DFT results

According to HSE06-D3//r2SCAN+rVV10, Ta(NtBu)(NEt2)3 adsorbed on a free monolayer of h-BN (coverage 0.74 per nm², intact) (remark: not checked against measurements) has an adsorption energy E_ads (negative = exothermic) of -1.06 eV.